Na2BeGeSe3S in P1; PET-MAD-S 1.6 (machine-learned potential); shear modulus (Hill average) 13.85 GPa; Young's modulus (Hill average) 36.59 GPa; highest zone-centre vibration of the computed cell 540.4 cm⁻¹; energy of mixing from Na2BeGeSe4 and Na2BeGeS4 in the I-4 structure 0.695 meV/atom; Poisson's ratio (Hill average) 0.321; longitudinal speed of sound in a polycrystal 3.850 km/s
In4GaP4Bi in Imm2, no. 44; HSE12s; volume 26.6 Å³ per atom
In2Ga2P3As in P-4m2, no. 115; PBEsol (remark: without LO-TO splitting); highest zone-center phonon frequency 347 cm⁻¹
Na2ScSbSe4 in P2/m; MACE-MPA-0 (machine-learned potential); bulk modulus 38 GPa